Computed values

Formula	Symmetry	Case	Theory	Remark	Result
hexagonal MoP (molybdenum phosphide)	P-6m2	silicon replacing molybdenum	DFT-r2SCAN	-	Bader charge of Si 0.92 e; magnetic moment of Si 0 μB; relaxation volume 4.3 Å³; shortest Si-P distance 2.35 Å; shortest Si-Mo distance 2.77 Å
beta-Si3N4 (0001) (clean surface)	-	Si atom (bonded to 2 H and 2 N, and to N of the surface) of intact adsorbed SiH2(NEt2)2, areal coverage of 0.67 per square nanometer	r2SCAN on r2SCAN+rVV10 geometries	the surface is metastable, as it has a lower form; partly dissociated, with a bond stretched by over 18%; at best metastable, as a reacted form is lower	Bader charge of Si (ground state) 2.83 e; Bader charge of Si (with the core hole, counting its charge) 2.28 e; adsorbate's gain of Bader electrons with the core hole (which overstates the charge transfer) 0.38
(101)-oriented α-cristobalite SiO2 with surface concentrations of 2.4 × 10¹⁴ OSi(CH3)3/cm² and 2.4 × 10¹⁴ OH/cm²	-	Si atom (in a molecule with no bond to the surface; bonded to 3 O and C) of intact adsorbed SiPh(OMe)3, areal coverage of 0.61 per square nanometer	r2SCAN on r2SCAN+rVV10 geometries	one of several forms of this termination	Bader charge of Si (ground state) 3.10 e; Bader charge of Si (with the core hole, counting its charge) 2.98 e; adsorbate's gain of Bader electrons with the core hole (which overstates the charge transfer) 0.06
adsorbate-free 4H-SiC(11-20) surface	-	surface Si atom (bonded to 3 C, and to C of the adsorbate; 0.1 Å above the adsorbate-free surface's top heavy atom) beside reacted InMe3 (split into CH3In (on C and Si), CH3 (on Si) and CH3 (on C)), areal coverage of 0.93 per square nanometer	r2SCAN on r2SCAN+rVV10 geometries	other products may be lower	Bader charge of Si (ground state) 2.76 e; Bader charge of Si (with the core hole, counting its charge) 1.70 e